interstitial B at the Σ3 (111)[1-10] symmetric tilt grain boundary in CsCl-type NiAl, one solute atom per 0.57 nm² by PBEsol (remark: not checked against measurements; the fracture surfaces are metastable) → free-surface minus interface segregation energy per solute atom (Rice-Wang, negative = embrittling), with the solute at its as-cleaved surface site -1.08 eV
gaseous SiCp, name: (cyclopentadienyl)silicon by binary-encounter-Bethe (BEB) theory on Hartree-Fock orbitals with an ωB97M-V threshold (remark: this method missed its lab check) → peak total electron-impact ionisation cross-section 15.1 Å²
a-InGaZnO (In:Ga:Zn = 1:1:2), O atom (bonded to 2 In and 1 Ga; 3.67 Å from the defect) at interstitial H (charge -1; as a hydroxyl; nearest metals Zn at 2.5 Å, Zn at 2.5 Å, Zn at 2.7 Å, Ga at 2.8 Å and In at 3.1 Å) by HSE06 on r²SCAN geometries (remark: such values missed their lab check; a learned potential made the glass; it may ionize in a larger cell; metals trap two of the electrons, and in HSE06 such forms are almost never as stable as charge +1; includes a lasting rearrangement of the glass) → C_Q (e²qQ/h) of ¹⁷O 3.96 MHz
aqueous cleavage of the Ge-Si bond of GeH2-Si on an edge of a ten-atom cage cut from silicon and capped with H, as on a (100) face, with Si elsewhere (a cluster model of SiGe) by water, 3 additional explicit water molecules, pure water, direct pathway without an adduct by ωB97M-V/C-PCM//B3LYP-D4 (remark: this method missed its lab check; rough, as its top isn't a saddle; ωB97M-V's barriers for Ge and SiGe are far above those from measured etch rates) → maximum Gibbs energy rise from the reactants or any minimum to a later transition state at 25 °C 189.8 kJ/mol, log₁₀(k_TST/s⁻¹) per bond (pure H₂O, 25 °C) -20.5
single SiSe sheet adopting the SnS crystal structure, polarization flipped uniformly across the cell, lattice held fixed, s = path length covering all atoms by r²SCAN+rVV10 (remark: not checked against measurements; the gap closes away from the polar form, so it's sensitive to the k-mesh; the gap closes, so it's sensitive to the k-mesh) → energy at a distance of 0.4 Å along the path minus the initial energy 352.4 meV per 4-atom cell, energy at a distance of 0.8 Å along the path minus the initial energy 732.4 meV per 4-atom cell, energy at a distance of 1.26 Å along the path minus the initial energy 453.9 meV per 4-atom cell, energy at a distance of 1.61 Å along the path minus the initial energy 352.3 meV per 4-atom cell, energy at a distance of 2 Å along the path minus the initial energy 326.1 meV per 4-atom cell
HF2⁻-mediated Si–N bond breaking in the SiF3-N(SiH3)2 cluster model of silicon nitride in water, 1 extra explicit H2O, 1 M etchant, associative mechanism by ωB97M-V/C-PCM//B3LYP-D4 (remark: this method missed its lab check; the change with temperature is unreliable; with so few waters the barrier may be far off; ωB97M-V's Si-N barriers are far below those from measured etch rates) → per-bond log10 TST rate (rate in s⁻¹) for 1 M etchant at T = 80 °C 5.7
gas-phase dissociation La(NH2)(OiPr)2 → La(OiPr)2 + NH2 by PBE0-D3(BJ)//ωB97X-D3(BJ) (remark: not checked against measurements) → D_0 3.69 eV
ferroelectric orthorhombic HfO2, pair made of N on the O site and Al on the Hf site, charge +3, spin 1/2, on the O site with 3 Hf at a mean 2.10 Å, about C1 symmetry, nucleus: N with 2 O at 1.32 to 1.35 Å and 1 Al at 1.95 Å, part of the defect and with the most spin by r²SCAN on HSE06 geometries (remark: the electron may be partly the host's own) → C_Q(¹⁴N) 4.87 MHz, atomic spin population (Voronoi partitioning) 0.566 electrons
amorphous In-Zn oxide (In:Zn = 2:1), Zn atom (bonded to 4 O at 1.93 to 2.08 Å), defect-free, quenched sample 6 by LAK on r²SCAN geometries (remark: such values missed their lab check; a learned potential made the glass) → ⁶⁷Zn quadrupole coupling C_Q (eQV_zz/h) -22.4 MHz
wurtzite AlN (space group P63mc), Be on Al's site next to Ge on Al's site, charge -1, spin 1/2, about Cs symmetry, nucleus: Al with 4 N at 1.89 to 1.90 Å, 5.19 Å from the atom with the most spin, mean of 2 alike by PBEsol on HSE06 geometries (remark: this charge is never the stable one; rough, as it's sensitive to the k-mesh; the isotropic part lacks core polarization) → isotropic ²⁷Al HFCC 24.7 MHz, ²⁷Al dipolar hyperfine coupling b (A_∥ = a_iso + 2b) 0.34 MHz
germanium–germanium bond cleavage of GeH(GeH3)2–GeH3 by HF with H3O⁺ in water, modelling germanium, microsolvated with 3 more H2O, 1 mol/L etchant, pre-formed etchant complex, dissociative pathway by ωB97M-V/SMD//B3LYP-D4 (remark: this method missed its lab check; no saddle was found, so a constrained structure stands in for it) → ZPE-uncorrected electronic energy of TS2 relative to separated reactants, Ge-F forming plus H transfer 81.7 kJ/mol
isolated W adatom on Ta(110) with 25% Ru in the top layer by PBEsol (remark: not checked against measurements; the added element's arrangement is assumed) → hopping barrier along the easiest diffusion direction 1.716 eV, E_a for exchange with a surface atom 1.121 eV
the aqueous cleavage of the Ge-O bond of Ge(OH)3-OGe(OH)3 (a cluster model of GeO2) by OH⁻, 2 further explicit waters, etchant at 1 mol/L, associative path by ωB97M-V/SMD//B3LYP-D4 (remark: this method missed its lab check) → maximum Gibbs energy rise from the reactants or any minimum to a later transition state at 25 °C 33.2 kJ/mol, per-bond log10 TST rate (rate in s⁻¹) for 1 M etchant at T = 25 °C 7.0
the aqueous cleavage of the Si-Si bond of SiH(OSiH3)2-SiH3 (a cluster model of silicon's native oxide) by acid hydrolysis with H3O⁺, 3 further explicit waters, etchant at 1 mol/L, direct path with no adduct by r²SCAN-D4/SMD//B3LYP-D4 (remark: this method missed its lab check; probably too high, as the hydronium must stay beside the bond) → G_rel of the reactant complex (RC) at 25 °C, with the infinitely separated reactants set to zero 42.3 kJ/mol, Gibbs free energy of the transition state (Si–O formation, Si–Si cleavage and 2 H transfers) relative to the separated reactants at 25 °C 149.2 kJ/mol, free energy of the product complex with respect to the isolated reactants at 25 °C -71.3 kJ/mol
ZrSiO4 with an amorphous structure, reaction Si-O + H2 → Si-H + H-O of one molecule with one Si-O bond, minimum from a search over such bonds by r²SCAN on r²SCAN+rVV10 geometries (remark: the same calculation in r2SCAN+rVV10 missed its lab check on reaction energies; a learned potential made the glass; the search is unsure in glasses with a metal) → reaction energy relative to the gas-phase molecule and the pristine glass (negative = exothermic) 0.60 eV
γ-InSe (R3m) with Cd on 2% of the In sites (3.4×10²⁰ cm⁻³), bulk layered crystal, periodic array of neutral dopants, site beside 3 Se and 1 In (in its layer's upper half, along z), at the undoped r2SCAN+rVV10 lattice, site symmetry 3m, no spin-orbit coupling by TASK on r²SCAN+rVV10 geometries (remark: the same calculation in HSE06 missed its lab check; another form is close in energy, and other methods may prefer it) → doping-induced increase in optical bandgap 0.435 eV, hole optical mass 0.538 mₑ, unscreened plasma energy ħω_p 0.933 eV
Zr2Al2O7 with an amorphous structure, reaction Al-O + H2 → Al-H + H-O of one molecule with one Al-O bond, at one 1.86 Å bond picked for a low transition state, with the attacked Al bonded to 5 O, and the leaving O to 2 Al and 2 Zr at angles of 90°, 132° and 140° to the bond, before the molecule comes by r²SCAN+rVV10 (remark: a learned potential made the glass) → Bader charge on the attacked Al atom 2.50 e, leaving O Bader charge -1.53 e
splitting of surface-bound CCHCHCHCHC into 2 surface-bound CHCHC fragments on silicon-terminated Mo5Si3(110) by r²SCAN+rVV10//rev-vdW-DF2 (remark: not checked against measurements) → ΔE of reaction with adsorbates at infinite separation 0.56 eV
beta-Si3N4 (space group P6_3/m), pair made of O at an interstitial site and Hf on the Si site, charge -1, spin 1/2, about C1 symmetry, nucleus: Si with 4 N at 1.76 to 1.85 Å and 1 O at 1.79 Å, 1.79 Å from the atom with the most spin by r²SCAN on HSE06 geometries (remark: this charge is never the stable one; the isotropic part lacks core polarization) → ²⁹Si isotropic hf coupling (A_xx + A_yy + A_zz)/3 24.7 MHz, anisotropic ²⁹Si hyperfine constant b (A∥ = a + 2b) -1.09 MHz
hexagonal La2O3 (space group P-3m1), pair made of Zr on the La site and Ge on the La site, lowest formation energy configuration for each q by r2SCAN (remark: not checked against measurements) → algebraically smallest eigenvalue of P_ij, the elastic dipole tensor, in the +2 charge state with E_F at the valence-band edge (positive if the crystal expands) -20.2 eV, intermediate principal value of the elastic dipole tensor (positive = expansive) for charge state +2, Fermi level at the VBM -16.6 eV, largest principal value of the elastic dipole tensor in charge state +2 with the Fermi level at the VBM (positive for lattice expansion) 4.8 eV
zinc-blende Si0.5Ge0.5, pair made of H at an interstitial site and a Ge vacancy, ordered compound, not a random alloy, M_tot(q = -1) = 0 μB, M_tot(q = -2) = 1 μB by HSE06 + one-dimensional multiphonon theory (remark: the same atoms are lower as another defect; the spin is unsure; such values missed their lab check badly, and real capture can be far faster) → direct multiphonon electron capture cross-section at 300 K, charge state -1 1.7e-16 cm², direct multiphonon electron capture cross-section at 150 K, charge state -1 9.4e-17 cm², direct multiphonon electron capture cross-section at 450 K, charge state -1 2e-16 cm², nonradiative electron capture coefficient at 300 K, direct multiphonon emission, for a center initially in charge state -1 3.4e-09 cm³/s, activation energy of the electron capture cross-section near 300 K, charge state -1 0.01 eV
reaction 5 Ti(N(CH3)2)2Cl2(g) + 3 SiCl4(g) + 6 H2(g) → Ti5Si3(s) + 10 CH3NCH2(g) + 22 HCl(g) by r²SCAN+rVV10//rev-vdW-DF2 (remark: this method missed its lab check, putting depositions too far uphill) → electronic contribution to the reaction energy 36.12 eV, free energy change of the reaction at 200 °C, 1 bar of each gas 22.10 eV, free energy change of the reaction at 300 °C, 1 bar of each gas 19.55 eV, free energy change of the reaction at 400 °C, 1 bar of each gas 16.99 eV
BCl3 on unpassivated GaSb(110), molecular adsorption, coverage 0.63 nm⁻² by r²SCAN+rVV10 → total Bader charge summed over the adsorbate atoms, net of nuclear charge -0.60 e, vacuum level shift ΔE_vac due to adsorption 0.38 eV
hydroxylated anatase TiO2(001), with 4.7 terminal OH per nm², C atom (in CH3O3S; bonded to 3 H and S) of the adsorbed product of the step OH* + MeSO3H → O3SMe* + H2O, coverage 0.78 per nm² by r²SCAN+rVV10 (remark: the real surface's full reconstruction is left out; the product may have lower forms) → carbon–hydrogen bond length 1.09 Å, carbon–sulfur bond length 1.76 Å, vertical distance above the highest heavy atom of the adsorbate-free surface 1.9 Å
a-Ga-Zn-O (cation ratio Ga:Zn = 2:1), O atom (bonded to 2 Ga and 1 Zn; 3.92 Å from the defect) at interstitial H (charge -1; as H on metal; nearest metals Zn at 1.7 Å, Zn at 1.7 Å, Ga at 2.5 Å, Ga at 3.1 Å and Ga at 3.3 Å) by LAK on r²SCAN geometries (remark: such values missed their lab check; a learned potential made the glass; usually not the lowest form at this charge; includes a lasting rearrangement of the glass) → C_Q (e²qQ/h) of ¹⁷O 5.17 MHz
a-Ga-Zn-O (cation ratio Ga:Zn = 5:1), Ga atom (neighbours O at 1.83, 1.83, 1.85 and 1.86 Å; nearest metal Ga at 3.01 Å; 4.53 Å from the defect) at an O vacancy holding one H (charge 0; as H on metal; the missing O was bonded to 3 Ga; nearest metals Ga at 1.6 Å, Ga at 1.7 Å, Ga at 2.3 Å, Ga at 3.3 Å and Ga at 3.4 Å) by HSE06 on r²SCAN geometries (remark: a learned potential made the glass; this form is never the stable one in HSE06) → l = 0 component of the spin population in the atom's PAW augmentation sphere 0.002 electrons, spin-up minus spin-down p occupancy of the atom's PAW sphere 0.002 electrons, d component of the site-projected spin magnetisation (PAW sphere) 0.000 electrons
β-ZrF4(100) with one added ZrF4 unit, reaction Zr* + 4 F* + 2 PEt3(g) → ZrF4(PEt3)2(g) at the added Zr atom (originally bonded to 6 F), simulation cell with a 1.54 nm² cross-section parallel to the surface by ωB97M-V//r²SCAN+rVV10 (remark: not checked against measurements) → overall reaction energy per removed atom 0.25 eV
a-In-Ga-O (cation ratio In:Ga = 1:1), O atom (bonded to 2 In and 2 Ga; 2.97 Å from the defect) at interstitial H (charge +1; as a hydroxyl; nearest metals Ga at 2.4 Å, Ga at 2.5 Å, In at 2.6 Å, In at 2.6 Å and In at 2.7 Å) by LAK on r²SCAN geometries (remark: such values missed their lab check; a learned potential made the glass) → C_Q (e²qQ/h) of ¹⁷O -2.32 MHz
the reaction HCOOH* → HCO* + OH* on Ir(111) precovered with 2.9 CH2CHCH2 per nm², 1.03 nm² cell by harmonic transition-state theory on optB88-vdW//rev-vdW-DF2 (remark: the same calculation in rev-vdW-DF2 missed its lab check on clean surfaces' barriers) → log10(k_f/s⁻¹) at 200 °C 7.5, log10(k_f/s⁻¹) at 300 °C 8.2, log10(k_f/s⁻¹) at 400 °C 8.7, log10(k_rev/s⁻¹) at 300 °C, per site at unit coverages 8.9
a-Ga-Zn-O (cation ratio Ga:Zn = 1:1), Ga atom (bonded to 4 O; 3.16 Å from the defect) at interstitial H (charge -1; as H on metal; nearest metals Zn at 1.7 Å, Zn at 1.8 Å, Ga at 3.0 Å, Ga at 3.1 Å and Ga at 3.1 Å) by r2SCAN (remark: such values missed their lab check; a learned potential made the glass; usually not the lowest form at this charge) → ⁷¹Ga quadrupole coupling constant (C_Q) -6.9 MHz, EFG asymmetry parameter η 0.76
interstitial H near the interface of SiO2 on relaxed Si0.25Ge0.75(001), d = 1.2 Å from interface 2 into a-SiO2, bonding: 1 Ge (q = +1), 1 Si (q = -1) by HSE06 (remark: one site in one model; a metastable level; its rebonding leaves an atom further out short of a bond; its depth differs with its charge; this method missed its lab check) → ε(0/-1) − E_VBM, Si0.25Ge0.75 0.09 eV, (0/-1) charge transition level below the CBM of Si0.25Ge0.75 0.74 eV, (0/-1) charge transition level above the VBM of amorphous SiO2 4.47 eV, (0/-1) charge transition level below the CBM of amorphous SiO2 3.00 eV
aqueous conversion of [Pt(SO4)(OH)2(H2O)3] (octahedral, singlet, ligand bound by 1 sulfuryl O) to [Pt(HSO4)(OH)3(H2O)2] (octahedral, singlet, ligand bound by 1 sulfuryl O, protonated at sulfuryl O), balanced by liquid water; ligand, in any protonation state: sulfate by PBE0-D3(BJ)/SMD//B3LYP-D4 with no outer waters (remark: not checked against measurements) → standard Gibbs free energy change at 25 °C 4.1 kJ/mol